zinc-blende BP (space group F-43m), Sb on P's site, neutral, 1e20 defects/cm³; PBEsol (partly with r2SCAN force constants) + T-matrix and Boltzmann transport (remark: the same calculation in r2SCAN missed its lab check); lattice thermal conductivity κ_L at 300 K in the mass-only approximation for defect scattering: 150 W/m-K; lattice thermal conductivity at 300 K with defect scattering from force-constant changes only: 406 W/m-K